When SrSbAs (P21/m) is calculated with r2SCAN+rVV10, the absolute value of the nuclear quadrupole coupling constant of antimony is 138 MHz, the highest-frequency Sb NQR line is 41.4 MHz, the principal component of the electric field gradient at the arsenic site is 30.2 ×10²¹ V/m², the arsenic electric field gradient (EFG) asymmetry parameter is 0.01, the absolute value of the nuclear quadrupole coupling constant of arsenic is 227 MHz and the highest-frequency As NQR line is 114 MHz.

We ran r2SCAN+rVV10 on triclinic Rb2SiTe3 (P-1) and found that its convex hull distance ΔE_hull is 8 meV atom⁻¹, its cohesive energy (E_coh) is 3.12 eV atom⁻¹, its density is 4.02 g/cm^3 and its energy of formation including the spin-orbit interaction is -0.788 eV atom⁻¹.

When MnCrTeO6 (C2/c) is calculated with r2SCAN+U, the ratio of bulk modulus to shear modulus is 2.14, the longitudinal wave velocity is 6.52 km s⁻¹, the transverse sound velocity is 3.50 km s⁻¹, the Debye velocity is 3.91 km s⁻¹, the Debye temperature (ΘD) is 528 K and the minimum lattice thermal conductivity κ_min is 1.5 W m-1 K-1.

When tetragonal Cu4Zn3 (I4/mmm) is calculated with r2SCAN, the 3d-projected electron count per Cu site in the occupied bands is 9.8, the Cu 3d-band center vs. EF (occupied states) is -3.23 eV, the 3d-projected electron count per Zn site in the occupied bands is 10 and the Zn 3d-band center vs. EF (occupied states) is -7.78 eV.

When orthorhombic NNbTi (Pmmn) is calculated with r2SCAN, the computed energy gap is 0.00 eV.

We ran r2SCAN+rVV10 on K2YPaS4 (P2/m) and found that its Y-4d N(EF) per eV per Y atom is 0.17, its Pa-6d N(EF) per eV per Pa atom is 0.43, its Pa-5f N(EF) per eV per Pa atom is 1.29 and its S-3p N(EF) per eV per S atom is 0.025.

When MgPtAl4 (Cmcm) is calculated with r2SCAN, the interband imaginary permittivity ε″ at 3 eV is 14 and the interband imaginary permittivity ε″ at 5 eV is 4.8.

When C26H20B2F8N8Pd (P-1) is calculated with r2SCAN+rVV10, the ΔHf is -0.46 eV atom⁻¹.